Simulation summary

With r²SCAN ΔSCF on r²SCAN+rVV10 geometries, we obtain for a C atom (in a molecule with no bond to the surface; bonded to 3 H and Si; one of 3 alike) of intact adsorbed SiMe3(NH2) on α-cristobalite SiO2(101) with 4.9 Q³ silanols/nm² (coverage 0.61 per nm²) (remark: not checked against measurements) a core-level C 1s binding-energy shift (relative to C bonded to 3 H and Si in gaseous SiMe3(NH2)) of 0.02 eV, an initial-state part of the C 1s shift (relative to C bonded to 3 H and Si in gaseous SiMe3(NH2)) of 0.57 eV and a final-state (screening) part of the C 1s shift (relative to C bonded to 3 H and Si in gaseous SiMe3(NH2)) of -0.55 eV.